DFT results

calcium aluminum antimonide (Ca3AlSb3) (space group Pnma, No. 62); DFT (r2SCAN); magnetic moment per atom 0.0 μ_B/atom
cobalt germanide (Co2Ge) (space group Pnma, No. 62); DFT (r2SCAN) (remark: the magnetic order is undecided); magnetic moment per atom 0.6 μ_B/atom